Calculated properties

PET-OMat-S+D3(BJ) (machine-learned potential) gives rhombohedral AsSb3Se2Te4 [R3m, #160] (remark: without LO-TO splitting) a highest optical phonon frequency at Γ of 192 cm^-1.
revPBE predicts that cubic SrZn2 [Fd-3m, #227] has a formation enthalpy of -0.15 eV atom⁻¹.
WC predicts that tetragonal MnFe2Pd3 [P4/mmm, #123] (+4.5% shear strain between [001] and [100]) has a magnetization M of 1.83 μ_B/atom.
r2SCAN gives trigonal TiCrN2 [P-3m1, #164] an electronic DOS in a window of about ±0.4 eV centered on the Fermi energy of 0.304 states/eV per atom, an electron spin polarization in an energy window around E_F of 4.25 % and a largest local spin magnetic moment μ_spin of 2.814 μB.